Formula & Symmetry & System & Functional & Result \\
\hline
GaInO3 II & - & Sc replacing Ga, 1/6 substitution & r2SCAN meta-GGA & cell length a 3.337 Å; lattice parameter c 12.14 Å; average bond length at the dopant site (5 nearest neighbors) 2.036 Å; lattice volume change on a per-atom basis 1.813 % \\
Ir2Sc3Zn & P4/mmm & - & r2SCAN meta-GGA & cell length a 3.204 Å; lattice parameter c 10.03 Å; ρ 9.429 g/cm³; average nearest-neighbour interatomic distance 2.792 Å; shortest interatomic distance 2.769 Å \\